BGe2P (I-42d) by DFT-PBEsol => elastic stiffness constant C33 188.4 GPa, elastic stiffness constant C44 98.39 GPa, highest Gamma-point phonon wavenumber of the calculated cell 669.5 1/cm, ν_VRH 0.193, calculated Vickers hardness (empirical relation) 12.45 GPa, longitudinal sound speed in the polycrystalline material 6.816 km s⁻¹